Task: estimate the r²SCAN+rVV10 result for the etch step Cl2(g) → Cl (on 1 Mg) + Cl (on 1 O) (Cl2 breaking its Cl-Cl bond) on adsorbate-free MgO(100) (computational cell spanning 1.41 nm² in the surface plane) (remark: charges from the smooth valence density).
Answer: total Bader charge of the gas-derived atoms at the transition state -0.72 e and q_Bader summed over the atoms from the gas (adsorbed product state) -0.79 e

Q: What does r²SCAN+rVV10 give for the etch step (*CH2)2(*O)SiF + HF(g) → (*CH2)2SiF2 + *OH (HF breaking the Si-O back bond; CH2 in place of two of the site's O neighbours) on α-cristobalite SiO2(101) with 4.9 single silanols per nm² (1.63 nm² cell) (remark: charges from the smooth valence density)?
A: The total Bader charge of the gas-derived atoms at the transition state is -0.11 e and the q_Bader summed over the atoms from the gas (adsorbed product state) is -0.19 e.

Q: What does r²SCAN+rVV10 give for the etch step *AlF + HCl(g) → *AlF-Cl + H (on 1 O) (HCl splitting its H-Cl bond) on a-Al₂O₃ with a surface fluorine concentration of 7.2 at./nm² (at a site with one Al that starts bonded to F at 1.78, O at 1.80, O at 1.88, O at 1.88 and O at 1.88 Å, 1.11 nm² cell) (remark: one patch of a glass that a learned potential made; one site of one small amorphous model; the surface is metastable, as it has a lower form; charges from the smooth valence density)?
A: The total Bader charge of the gas-derived atoms at the transition state is -0.07 e.

Task: estimate the r²SCAN+rVV10 result for the etch step HBr(g) → Br (on 1 Si) + H (on 1 N) (HBr splitting its H-Br bond, starting over Si and N) on bare (101̄0) surface of β-Si₃N₄ (computational cell spanning 1.32 nm² in the surface plane) (remark: the product has a lower form; charges from the smooth valence density).
Answer: q_Bader summed over the atoms from the gas (adsorbed product state) -0.16 e

Q: What does r²SCAN+rVV10 give for the etch step HBr(g) → Br (on 3 Y) + H (on 1 O) (HBr splitting its H-Br bond, starting over Y and O) on clean (111) face of Y₂O₃ in the bixbyite structure (computational cell spanning 1.94 nm² in the surface plane) (remark: charges from the smooth valence density)?
A: The q_Bader summed over the atoms from the gas (adsorbed product state) is -0.14 e.

Q: What does r²SCAN+rVV10 give for the etch step (*C)3SiH + HF(g) → (*C)2SiHF + *CH (HF breaking the Si-C back bond) on SiC (4H polytype, (0001) surface, each top Si singly H-terminated) (computational cell spanning 0.98 nm² in the surface plane) (remark: on the hexagonally stacked one of this polytype's two terraces; charges from the smooth valence density)?
A: The total Bader charge of the gas-derived atoms at the transition state is -0.24 e and the q_Bader summed over the atoms from the gas (adsorbed product state) is -0.97 e.

Task: estimate the r²SCAN+rVV10 result for the etch step PF3(g) → F (on 1 Al) + PF2 (on 1 Al and 1 N) (PF3 breaking its P-F bond) on bare AlN(10-10) (0.93 nm² cell) (remark: charges from the smooth valence density).
Answer: q_Bader summed over the atoms from the gas (adsorbed product state) -0.27 e

Q: What does r²SCAN+rVV10 give for the reaction H2S(g) → SH* + H* (dissociative adsorption; SH goes to the In atom and H to the P atom) at two top atoms that surface each other across a trough (bare In and bare P) on pristine InP(110) (calculated in a cell of 1.47 square nanometers) (remark: charges from the smooth valence density)?
A: The total Bader charge of the atoms that came from the gas (at the transition state) is -0.21 e and the total Bader charge of the atoms that came from the gas (with the products adsorbed) is -0.89 e.